| formula | system | theory | remark | CBM depth below vacuum [eV] |
|---|---|---|---|---|
| WTe2 | 2D sheet, in-plane strain: -0.5%, biaxial | HSEsol | doubtful: the step to a band edge, which was taken from another method's bands, may not hold here | 3.34 |
| MoSeTe | 2D sheet | DFT (LDA) | doubtful | 3.64 |
| CdSeMoO6 | 2D sheet, in-plane strain: +1.5%, biaxial | HSE06@PBE | - | 4.64 |
| Re3Te2Se2Br | 2D sheet, in-plane strain: +1%, biaxial | revTPSS | - | 5.04 |
| GaS | 2D sheet | hybrid DFT (HSE06) | - | 3.34 |
| NbWTaS6 | sheet | WC | - | 5.79 |
| InSbSeTe2 | 2D sheet, in-plane strain: +1.5%, biaxial | DFT (PBE) | doubtful | 5.05 |
| GeBi2Se2Te2 | 2D sheet | RPBE | doubtful | 4.56 |
| BiCl3 | 2D sheet | DFT (r2SCAN) | - | 4.22 |
| CdF2 | 2D sheet | HSE06@PBE | - | 4.47 |
| NiIBr | 2D sheet | DFT (PBE) | doubtful | 4.54 |
| Bi2S3 | 2D sheet | HSE06@PBE | - | 5.13 |
| BiSbTe3 | 2D sheet | rev-vdW-DF2 | - | 4.54 |
| PtSnZr2Se8 | 2D sheet | DFT (PBE) | - | 5.18 |
| Bi3GaIn2S9 | 2D sheet | DFT (PBEsol) | doubtful | 4.66 |
| NbYN2Br2 | 2D sheet | DFT (PBEsol) | doubtful | 5.87 |